[DD-PBE0 on HSE06 geometries] baddeleyite-type HfO2, Ca–C defect pair (Ca_{Hf}–C_{O}), charge -1, spin 1/2, on the O site with 3 Hf at a mean 2.08 Å, about C1 symmetry, nucleus: Hf with 6 O at 2.03 to 2.28 Å and 1 C at 2.22 Å, 2.22 Å from the atom with the most spin: net spin within the atom's Voronoi cell = 0.015 electrons
[r2SCAN on HSE06 geometries] rutile SnO2 [P4_2/mnm, tetragonal], Cr on the Sn site (Cr_{Sn}), charge -1, spin 3/2, about D2h symmetry, nucleus: Cr with 6 O at 2.02 to 2.03 Å, part of the defect and with the most spin: net spin within the atom's Voronoi cell = 2.831 electrons